DFT results

Compound & Symmetry & Method & Remark & Energy relative to the composition-weighted average of RbHgBiBr$_6$ and RbHgBiCl$_6$ in their P312 forms [meV per atom] \\
\hline
RbHgBiBr3Cl3 & P1 & r²SCANh & doubtful: it includes the strain energy of another functional's geometry & -4.288 \\